DFT results

Calculations on the Al(CH3)I2* → Al(CH3)I* + I* step on a θ-CuAl2(101) slab with mixed Al/Cu termination with rev-vdW-DF2 (remark: this method puts whole depositions too far uphill) yield a reaction energy for separately adsorbed reactants and products of -0.15 eV. Calculations on I elimination, SiI2OCH(CH2N(CH3)2)(CH3)* → SiIOCH(CH2N(CH3)2)(CH3)* + I*, on Ni/Si-terminated NiSi(010) (b < a < c axis convention) with optB88-vdW//rev-vdW-DF2 (remark: not checked against measurements; the surface itself rearranges) yield a reaction energy for separately adsorbed reactants and products of -0.55 eV. With rev-vdW-DF2, we obtain for O–H bond scission in adsorbed OH on Ir(211) with an O precoverage of 9.1 × 10^14 cm⁻² (A = 1.09 nm²) (remark: not checked against measurements; the layer rearranges into a higher form than its reference, and a lower one may exist; the layer rearranges into a lower form than its reference; the layer has a lower arrangement that the search missed; the search may have missed a lower arrangement of the layer) a reaction energy for separately adsorbed reactants and products of 0.68 eV. Calculations on the Ru(CH3)Cl3 + H → RuCl3 + CH4 reaction with all species adsorbed on Al/Ru-terminated RuAl(110) with optB88-vdW//rev-vdW-DF2 (remark: this method puts whole depositions too far uphill) yield a reaction energy for separately adsorbed reactants and products of 0.56 eV.